DFT results

## amorphous Si3N4 with 4.3 NH2 and 4.3 NH per nm², reaction [C5HF6O2]* + Mo(CO)6 → [C5HF6O2]Mo(CO)5* + CO at a full inhibitor layer of hexafluoroacetylacetone (enol) (bound by Hhfac + NH2* → C5HO2F6* + NH3; 1.7 per nm²), less one molecule per cell,, 1.16 nm² cell, gas at 10 Pa
transition-state theory on ωB97M-V//r2SCAN+rVV10 results
remark: not checked against measurements; its edge-sharing tetrahedra may be unusually reactive; one patch of a glass that a learned potential made; the slab has a lower form; with estimated vibrations
log10 of the site-normalised net rate (s⁻¹) at 150 °C, parallel reactions not considered: -8.4
log10 of the site-normalised net rate (s⁻¹) at 250 °C, parallel reactions not considered: -6.7
log10 of the site-normalised net rate (s⁻¹) at 350 °C, parallel reactions not considered: -5.6

## bare (100) face of TiN, reaction MoCl5 → MoCl4* + Cl* at a full inhibitor layer of aniline (bound by aniline → C6H6N* + ½ H2; 4.5 per nm²), less one molecule per cell,, 1.78 nm² surface unit cell, gas-phase pressure of 10 Pa
transition-state theory on rev-vdW-DF2//r2SCAN+rVV10 results
remark: not checked against measurements; from a constrained structure, not a true saddle; the adsorbed precursor is ionized, so this holds only at about one per cell; the top may be a constrained point on the way into the layer; with estimated vibrations
log10 of the site-normalised net rate (s⁻¹) at 250 °C, parallel reactions not considered: 4.1
log10 of the site-normalised net rate (s⁻¹) at 400 °C, parallel reactions not considered: 3.9
log10 of the site-normalised net rate (s⁻¹) at 550 °C, parallel reactions not considered: 3.3